First-principles data

crystal  symmetry  functional  result
hafnium thallium carbide (Hf3TlC2)  P63/mmc, hexagonal  r2SCAN  phonon-limited resistivity at 300 K along the best direction in r2SCAN 12.16 μΩ cm; ratio of the highest to the lowest resistivity by direction in r2SCAN 4.64; phonon-limited resistivity at 77 K by Ziman's formula in r2SCAN 2.62 μΩ cm; rise of the phonon-limited resistivity with temperature at 300 K in r2SCAN 0.393 % per K; Drude lifetime of the electrons at 300 K in r2SCAN 18.8 fs; plasma energy in r2SCAN 3.98 eV
In7SnO12  R-3  PBEsol  phonon-limited resistivity at 300 K 10 μΩ cm